r²SCAN run on (0001) generalized stacking fault at a displacement of ½ × 1/3[1-100] in random hcp Ru0.833Mo0.167, segregation-free (remark: not checked against measurements) finished: generalized stacking fault energy = 822 mJ/m²